Simulation summary

With vdW-DF2, we obtain for tetragonal NiCoCaSiGe (No. 99) a calculated Eg of 0.0 eV.
With LAK, we obtain for rhombohedral Sn3Te4 (No. 166) ((0001)-plane biaxial strain: +1.5%, cell clamped out of plane) a DOS within ~0.2 eV of EF of 0.197 states/eV per atom.
Calculations on orthorhombic potassium trisulfide (No. 36) (+2.4% [100] uniaxial strain, lateral dimensions fixed) with PBEsol yield a strain-induced change in total energy of 1.605 meV per atom and a longitudinal stress in uniaxial tension (+) or compression (−) of 0.890 GPa.
Calculations on orthorhombic Pb2BiScBa2O9 (No. 65) with SevenNet-0+D3(BJ) (machine-learned potential) yield a ΔEf of -1.9 eV per atom.
With r2SCAN, we obtain for orthorhombic Al6Co5Pt (No. 65) (under 2 GPa) a longest Co–X distance (X = first-shell neighbor) of 2.879 Å and a dilatation ΔV/V of -1.053 %.
With vdW-DF3-opt2, we obtain for NbTe2 (P63/mmc) a DOS within ~0.4 eV of EF of 0.680 states/eV per atom.
Calculations on Ta5CrMn6 (Immm) with MACE-MPA-0 (machine-learned potential) (remark: without LO-TO splitting) yield a highest phonon wavenumber at q = 0 (without LO–TO splitting) of 266 cm⁻¹.
Calculations on cubic ZnCoRhTa (No. 216) (under biaxial strain of +2.4% in the (110) plane) with WC yield a DOS within ~0.2 eV of EF of 0.846 states/eV per atom, an avg. Fermi velocity vF of 2.577 10⁵ m/s, a strain-induced change in total energy of 13.37 meV per atom and a mean biaxial stress (tension positive) of 6.047 GPa.
Calculations on monoclinic C4HN5 (No. 14) (+1% strain applied along the [100] axis) with DD-RSH-CAM yield a calculated smallest direct gap of 7.068 eV.
Calculations on CuGaSi2O6 (R3) (at 5 GPa) with PBEsol (remark: doubtful) yield a harmonic average of the effective mass of holes over crystal directions of 4.026 m_0.
With AM05, we obtain for BaYNaTe3 (Cmcm) an effective mass of electrons of 0.47 m_0.
Calculations on LiSbF6 (Fm-3m) with WC yield a calculated smallest direct gap of 4.766 eV.